DFT results

| crystal | symmetry | case | method | result | experiment |
|---|---|---|---|---|---|
| tetragonal As2GeSn | I-42d | - | HSE06 hybrid DFT | density of states N(E) averaged over approximately EF ± 0.2 eV 0.095 states/eV per atom | - |
| cubic RhSn2 | Fm-3m | biaxial ε∥ = -1%, (001) plane | r²SCAN+rVV10 | calculated energy band gap 0.00 eV | unstrained RhSn2 (C16, I4/mcm): band gap 0 eV (a metal, no gap) |
| monoclinic BiO8SbV2 | P2 | - | r²SCAN+D3(BJ)-ATM | electron band mass 1.30 m_0 | - |
| orthorhombic In3PdPt2Zn3Zr3 | Imm2 | - | r2SCAN meta-GGA | density of states N(E) averaged over approximately EF ± 0.4 eV 0.351 states/eV per atom | - |